Calculated properties

near-interface Si dangling bond backed by three N, Si₃N₄ on the polar faces of Al₀.₂₅Ga₀.₇₅N, 1.0 Å into the amorphous Si3N4 from interface 2, the N face, (000-1), of Al0.25Ga0.75N against Si3N4, total charge 0, reaction: Si-H + HF → Si-F + H2 / HISS (remark: one path at one site in one model; not checked against measurements) / energy of the initial state relative to the neutral passivated site alone and HF in the gas: -0.33 eV / energy of the transition state relative to the neutral passivated site alone and HF in the gas: 1.72 eV / energy of the final state relative to the neutral passivated site alone and HF in the gas: -0.23 eV / reaction energy from separated reactants to separated products: -1.31 eV
SiO₂/Si₀.₇₅Ge₀.₂₅(110) strained to Si, Si dangling bond (backed by three Si, a centre of the Pb family) near the interface, 0.7 Å into the Si0.75Ge0.25 from interface 2, total charge 0, reaction: Si-H + HF → Si-F + H2 / HISS (remark: one path at one site in one model; an end point may not be fully relaxed; the path dips below its start; not checked against measurements) / energy of the initial state relative to the neutral passivated site alone and HF in the gas: 0.59 eV